{"compound": "1T-HfS2", "space_group": "P-3m1", "method": "HSE06+D3", "calculated Eg^dir [eV]": 2.66, "calculated band gap with SOC [eV]": 1.57, "density [g cm⁻³]": 6.32, "energy relative to competing phases [meV atom⁻¹]": -80, "measured": "band gap 1.9 eV, density 6.03 g/cm³"}
{"compound": "Mg2CdZn2S5", "space_group": "I-4m2", "method": "DFT (r2SCAN)", "density [g cm⁻³]": 3.44, "energy relative to competing phases [meV atom⁻¹]": 25, "cohesive energy Ec [eV/atom]": 3.41}